Calculated properties

Compound, Symmetry, Case, Theory, Remark, Result
Li5SbO5, C2/m, "+3% uniaxial strain along [001], other dimensions held", PBE, -, strain energy Es 5.059 meV atom⁻¹; uniaxial stress (tension positive) 4.998 GPa
HfZrGe2O8, P2, -0.5% biaxial strain in the (100) plane, PBE, -, strain energy Es 0.382 meV atom⁻¹; half-trace of the in-plane stress tensor (compression negative) -0.977 GPa
Al3GaInN5, No. 160, ε_biax = -2% in the (0001) plane, MACE-MPA-0 (machine-learned potential), -, strain energy Es 11.77 meV atom⁻¹; half-trace of the in-plane stress tensor (compression negative) -8.208 GPa
rhombohedral Bi2Se3, No. 166, ε_biax = +1% in the (0001) plane, optB88-vdW, -, strain energy Es 1.439 meV atom⁻¹; half-trace of the in-plane stress tensor (compression negative) 0.754 GPa
alpha-Zr, -, sheared by +2.25% between the [0001] and [1-100] axes, CHGNet 0.3.0 (machine-learned potential), -, strain energy Es 0.298 meV atom⁻¹; stress in shear 0.185 GPa
Co2IrTi, No. 123, "ε_biax = +1% in the (110) plane, all other strains zero", MACE-MPA-0 (machine-learned potential), -, strain energy Es 3.646 meV atom⁻¹; half-trace of the in-plane stress tensor (compression negative) 4.477 GPa
AuPdSn8, No. 21, ε_biax = -1% in the (001) plane, MACE-MPA-0 (machine-learned potential), -, strain energy Es 1.283 meV atom⁻¹; half-trace of the in-plane stress tensor (compression negative) -0.818 GPa
AlBrCuN, No. 24, ε_biax = +1.6% in the (001) plane, PBEsol, -, strain energy Es 4.721 meV atom⁻¹; half-trace of the in-plane stress tensor (compression negative) 2.913 GPa
Ba2HfO6Zr, No. 123, -0.5% [110] uniaxial strain, SevenNet-0 (machine-learned potential), -, strain energy Es 0.268 meV atom⁻¹; uniaxial stress (tension positive) -1.139 GPa
2H-SSeW, -, sheared by +4.5% between the [1-100] and [11-20] axes, PET-MAD-S 1.6+D3(BJ) (machine-learned potential), -, strain energy Es 10.68 meV atom⁻¹; stress in shear 3.941 GPa
Br2CdHgI2, No. 115, +1% [110] uniaxial strain, PBE+D3(BJ), -, strain energy Es 0.071 meV atom⁻¹; uniaxial stress (tension positive) 0.071 GPa
CN4Ti3V2, No. 166, -1.2% [11-20] uniaxial strain, GFN1-xTB (tight binding), -, strain energy Es 0.986 meV atom⁻¹; uniaxial stress (tension positive) -3.681 GPa
CsF13P4, No. 82, "-2.25% strain along [001], no Poisson relaxation", PBE, -, strain energy Es 1.199 meV atom⁻¹; uniaxial stress (tension positive) -0.305 GPa
CdO2Zn, No. 156, ε_biax = +1.5% in the (0001) plane, PBEsol, -, strain energy Es 2.371 meV atom⁻¹; half-trace of the in-plane stress tensor (compression negative) 1.920 GPa
AlGa2O6Sc, No. 146, sheared by +3% between the [0001] and [11-20] axes, PBE, -, strain energy Es 2.371 meV atom⁻¹; stress in shear 2.420 GPa
AlIn5P6, No. 8, +1.5% [001] uniaxial strain, SevenNet-0 (machine-learned potential), -, strain energy Es 1.140 meV atom⁻¹; uniaxial stress (tension positive) 0.976 GPa
GeSeSnTe, No. 25, ε_biax = -0.75% in the (001) plane, PBEsol, -, strain energy Es 1.122 meV atom⁻¹; half-trace of the in-plane stress tensor (compression negative) -0.808 GPa
GaInO6Sc2, No. 164, "ε_biax = +1.6% in the (0001) plane, all other strains zero", MACE-MPA-0+D3(BJ) (machine-learned potential), -, strain energy Es 7.940 meV atom⁻¹; half-trace of the in-plane stress tensor (compression negative) 6.196 GPa
In4Ga2P3Sb3, Cm, -1.6% biaxial strain in the (001) plane, MACE-MPA-0+D3(BJ) (machine-learned potential), -, strain energy Es 3.424 meV atom⁻¹; half-trace of the in-plane stress tensor (compression negative) -1.247 GPa
O8Si3Sn, No. 12, sheared by +3% between the [100] and [010] axes, rigid-ion Morse (force field), -, strain energy Es 3.395 meV atom⁻¹; stress in shear 3.953 GPa
Ni2PdPt, No. 12, ε_biax = -3% in the (001) plane, EAM (force field), -, strain energy Es 16.54 meV atom⁻¹; half-trace of the in-plane stress tensor (compression negative) -7.098 GPa
Co2NiPt, No. 156, "-2.4% strain along [1-100], no Poisson relaxation", PBEsol, doubtful, strain energy Es 9.737 meV atom⁻¹
HfPtS4, No. 10, -1.5% [001] uniaxial strain, MACE-MPA-0+D3(BJ) (machine-learned potential), -, strain energy Es 1.217 meV atom⁻¹; uniaxial stress (tension positive) -1.321 GPa
CdZnW2O8, P2, "+3% biaxial strain in the (010) plane, other dimensions held", PBEsol, -, strain energy Es 20.12 meV atom⁻¹; half-trace of the in-plane stress tensor (compression negative) 8.883 GPa
zinc-blende AsGa, -, sheared by +2.25% between the [110] and [001] axes, PBEsol, -, strain energy Es 1.921 meV atom⁻¹; stress in shear 1.196 GPa
YInSc5N7, Cm, +1% biaxial strain in the (001) plane, PET-OMAD-S (machine-learned potential), -, strain energy Es 2.869 meV atom⁻¹; half-trace of the in-plane stress tensor (compression negative) 3.852 GPa
O5RuW, No. 38, ε_biax = -0.75% in the (100) plane, r2SCAN, doubtful: it includes the strain energy of another functional's geometry, strain energy Es 4.548 meV atom⁻¹
cubic perovskite BaO3Ti, -, "+2% strain along [111], no Poisson relaxation", PET-MAD-S 1.6 (machine-learned potential), -, strain energy Es 5.119 meV atom⁻¹; uniaxial stress (tension positive) 6.355 GPa
O6SnSr2Ti, No. 87, +3% [001] uniaxial strain, PBE, -, strain energy Es 7.166 meV atom⁻¹; uniaxial stress (tension positive) 5.838 GPa
HfO4Zr, No. 115, ε_biax = +1.5% in the (100) plane, WC, -, strain energy Es 4.628 meV atom⁻¹; half-trace of the in-plane stress tensor (compression negative) 4.122 GPa
Ag3Li3Sn2, No. 160, +1% [1-100] uniaxial strain, CHGNet 0.3.0 (machine-learned potential), -, strain energy Es -1.388 meV atom⁻¹; uniaxial stress (tension positive) -1.801 GPa
Ge2Si3Sn, No. 156, +1.5% [1-100] uniaxial strain, PET-MAD-S 1.6 (machine-learned potential), -, strain energy Es 1.579 meV atom⁻¹; uniaxial stress (tension positive) 1.506 GPa